Calculated properties

DFT-r2SCAN predicts that Mg4Zn3O7 (No. 160) (-1.5% biaxial strain in the (11-20) plane) has a cell parameter along the c axis of 50.49 angstrom, a calculated density of 5.183 g/cm3, an average distance from each atom to its closest neighbor of 2.077 angstrom, a min. O–1NN distance of 2.064 angstrom, a d_max from O to its first coordination shell of 2.136 angstrom and a lattice strain perpendicular to the (11-20) planes of 0.960 %.

rMS-RPBEl predicts that C4H6N2Te2Pb (No. 59) (at 1 GPa) has a calculated bandgap energy of 1.8 eV.

DFT-PBEsol gives HfCrRuAl (F-43m) (+2.4% biaxial strain in the (111) plane) a largest local spin magnetic moment μ_spin of 2.801 μB, an energy difference ΔE with respect to the unstrained lattice of 18.93 meV atom⁻¹ and a half-trace of the in-plane stress tensor (compression negative) of 8.203 GPa.

MN15 gives anticotunnite Li2O (-1.5% biaxial strain in the (100) plane) a calculated smallest direct gap of 9.686 eV.

DFT-r2SCAN predicts that IrSbP (No. 14) (-0.8% biaxial strain in the (001) plane) has a volume per atom of 18 Å3/atom.

SevenNet-l3i5 (machine-learned potential) gives Ta2Zn2C (R-3m) (remark: without LO-TO splitting) a highest-frequency Γ mode without LO–TO splitting of 575 cm^-1.

vdW-DF2 gives Si3CSe8 (No. 5) a speed of sound (shear waves, polycrystal) of 1.333 km s⁻¹ and a Debye temperature from elastic constants of 141.0 K.

SevenNet-0 (machine-learned potential) predicts that Zn5Ir6Al (Immm) (-1% uniaxial strain along [100]) has a volume per atom of 14 Å3/atom.

sX-LDA gives ordered In0.5Al0.5Se (No. 8) a calculated bandgap energy of 1.0 eV.

SCAN gives Bi5As4Se (Immm) a DOS within ~0.2 eV of EF of 0.385 states/eV per atom.

DFT (LDA) gives a sheet of HfS2 (remark: without LO-TO splitting) a highest-frequency Γ mode without LO–TO splitting of 335 cm^-1.

DFT-PBEsol predicts that CsRbSn2O3 (No. 166) (remark: doubtful) has a direction-averaged optical dielectric constant of 5.131 and a n_avg (long-wavelength limit, mean over directions) of 2.265.

LAK gives NaIn2Cl3 (No. 71) a formation enthalpy of -1.5 eV per atom.

DFT-PBEsol gives Rb2AgBr7 (No. 139) (remark: doubtful) an orientationally averaged effective hole mass (harmonic average) of 0.239 m0.

PET-OMAD-S (machine-learned potential) gives ordered Ag3Al0.5In1.5 (No. 8) a VRH shear modulus G of 14.84 GPa, an E_VRH of 42.02 GPa, a Hill-averaged Poisson ratio of 0.416, a speed of sound (longitudinal, polycrystalline) of 3.346 km s⁻¹, a speed of sound (shear waves, polycrystal) of 1.271 km s⁻¹ and a Debye temperature from elastic constants of 162.6 K.

HISS predicts that Cs2K3AuO2Te (No. 115) (on the lattice of K3Rb2AuO2Te) has a CBM effective mass of 1.05 m0.

PBEsol+DMFT predicts that BaLaFeTaO6 (Cm) (on the lattice of BaLaFeBiO6) has a maximum long-time d-shell magnetic moment in the paramagnetic phase of 3.865 μB and a maximum equal-time d-shell moment of 3.885 μB.

MACE-MPA-0 (machine-learned potential) predicts that Rh3Te4 (No. 166) (remark: doubtful: it includes the strain energy of another functional's geometry) has a formation enthalpy of -0.3 eV per atom.

DD-r²SCANH gives Se2S (P21) (at 2 GPa) a calculated smallest direct gap of 1.991 eV.

PET-MAD-S 1.6 (machine-learned potential) gives ordered SnS0.25Se0.75 (No. 12) a volume per atom of 27 Å3/atom.

DD-RSH-CAM predicts that C4H6N4O3Se2 (No. 2) (at 1 GPa) has a calculated bandgap energy of 5.9 eV.

DFT-HSE06 predicts that Zn2BiSbO6 (R-3) has an absorption edge at α = 10 μm⁻¹ of 4.265 eV, a reflectance (589 nm) of 13.04 %, a refractive index at 589 nm of 2.130, an imaginary refractive index (589 nm) of 0.000, a refractive index at 193 nm of 2.134 and an imaginary refractive index (193 nm) of 0.945.

HSE06+D3 predicts that N (No. 20) (at 1 GPa) has a b of 5.942 angstrom, a calculated density of 1.277 g/cm3, an average distance from each atom to its closest neighbor of 1.102 angstrom, a min. N–1NN distance of 1.102 angstrom, a d_max from N to its first coordination shell of 1.102 angstrom and a volume change of -14.00 %. As measured, N2 (solid) at ambient pressure has a density of 1.0265 g/cm³ (solid nitrogen).

EV93 gives BaMn3O4 (No. 65) (on the lattice of BaCu3O4) a DOS within ~0.2 eV of EF of 0.381 states/eV per atom, an electron spin polarization in an energy window around EF of -45.05 % and a largest local spin magnetic moment μ_spin of 3.570 μB.